Calculated properties

We ran r²SCAN on orthorhombic TaNb5Cd3Ag [Amm2, No. 38] and found that its density ρ is 9.646 g/cm3, its avg. NN distance rNN is 2.836 angstrom, its lattice parameter a is 4.785 angstrom, its unit cell dimension b is 4.785 angstrom, its c is 16.40 angstrom and its average bond length from Ta to its 8 closest atoms is 2.795 angstrom.

When tetragonal Ti3Mo2Pt [P4/mmm, No. 123] (at 6 GPa) is calculated with HISS, the lowest q = 0 optical phonon frequency ν_opt (minus sign if imaginary) is 49.44 cm⁻¹.

When monoclinic RbAg2AuS2 [C2/m, No. 12] is calculated with r²SCAN, the electron effective mass is 0.43 mₑ.

We ran HSE06 on SrCa2TeO6 [R-3] and found that its lowest q = 0 optical phonon frequency ν_opt (minus sign if imaginary) is 142.8 cm⁻¹.

When trigonal MoGeC2 [P3m1, No. 156] is calculated with r2SCAN+SOC, the volume is 12 A^3/atom.

We ran HSE06 on monoclinic YAlPAs [Cc, No. 9] and found that its electron effective mass is 0.25 mₑ.

We ran r2SCAN+rVV10 on rhombohedral SnTe (tin monotelluride) [R-3m, No. 166] and found that its lowest q = 0 optical phonon frequency ν_opt (minus sign if imaginary) is 51.83 cm⁻¹.

When La3YS6 [P3m1] is calculated with HSE06, the E_form is -2.3 eV/atom.